DFT results

r2SCAN, with independent particles gives tetragonal MnFeSn4 [#97] a film's extinction coefficient k at 365 nm of 3.98 and a film's refractive index n at 365 nm of 2.53.